First-principles data

Q: What does GGA-PBEsol give for a substitutional zinc dopant (Zn<sub>Ni</sub>) in fcc nickel?
A: The m<sub>loc</sub> (solute) is 0.0 μ_B and the defect-induced magnetic moment change ΔM is -1.8 μ_B.

Task: estimate the RPBE result for one layer of pseudomorphic Al on Ru(0001) (remark: the added element's arrangement is assumed).
Answer: electron work function 4.27 eV